We ran DFT-PBEsol on the (110) surface of Ta2GaAl (space group Pmmm) (11.6 Å film) and found that its surface energy γ is 1.9 J m⁻².

When the (010) face of HfZr3O8 (space group Immm) (film thickness 3.5 Å) is calculated with DFT-PBE, the surface energy γ is 1.9 J m⁻².

When the (110) face of B1 PbS (film thickness 16.7 Å) is calculated with DFT-PBE (remark: doubtful: it includes the strain energy of another functional's geometry), the surface energy γ is 0.4 J m⁻².

When the (11-20) face of SrGaAl2Si (space group P-3m1) (film thickness 6.3 Å) is calculated with DFT-r2SCAN (remark: doubtful: it includes the strain energy of another functional's geometry), the surface energy γ is 0.8 J m⁻².

When the (11-20) surface of GaAlNAs (space group P3m1) (7.2 Å film) is calculated with DFT-PBEsol (remark: doubtful: it includes the strain energy of another functional's geometry), the surface energy γ is 0.2 J m⁻².

We ran PW91 on the (110) face of Ba2YNbO6 (space group Fm-3m) (film thickness 6.0 Å) (remark: doubtful: it includes the strain energy of another functional's geometry) and found that its surface energy γ is 1.3 J m⁻².

When the (001) face of NiB (space group Cmcm) (film thickness 8.9 Å) is calculated with DFT-PBE (remark: doubtful: it includes the strain energy of another functional's geometry), the surface energy γ is 2.5 J m⁻².

When the (010) surface of BaZnF4 (space group Cmc21) (14.6 Å film) is calculated with DFT-r2SCAN, the surface energy γ is 0.3 J m⁻².

When the (11-20) face of GaAlP2 (space group R3m) (film thickness 3.9 Å) is calculated with DFT-PBEsol (remark: doubtful: it includes the strain energy of another functional's geometry), the surface energy γ is 0.8 J m⁻².

We ran SevenNet-0 (machine-learned potential) on the (010) face of FeNiB2 (space group Pmn2_1) (film thickness 5.1 Å) and found that its surface energy γ is 1.6 J m⁻².

We ran DFT-PBEsol on the (11-20) surface of MoSiC2 (space group P3m1) (6.2 Å film) and found that its surface energy γ is 2.1 J m⁻².

When the (010) face of Fe3Co2 (space group Fmmm) (film thickness 4.0 Å) is calculated with PET-OMat-S (machine-learned potential), the surface energy γ is 2.3 J m⁻².